Formula, Space group, Functional, Result
KGa3O5, P212121, HSE06, theoretical direct band gap 4.27 eV; theoretical Eg (with SOC) 4.27 eV
Y2O2(CN2), P-3m1, HSE06, theoretical direct band gap 5.23 eV
Sr3Zn2As2S2, R-3m, HSE06, theoretical direct band gap 1.43 eV
CuAl5O8, F-43m, HSE06, theoretical direct band gap 2.75 eV